DFT results

Task: estimate the DFT-r2SCAN result for P migration by the interstitial mechanism in RhAl (Pm-3m) (at the highest saddle for diffusion in three dimensions, P next to 3 Al and 2 Rh, host Al displaced off the lattice sites).
Answer: closest P-Al contact 2.08 Å, closest P-Rh contact 2.12 Å, distance from P to the nearest ideal Al lattice site (vacant) 1.37 Å and jump length of P 1.38 Å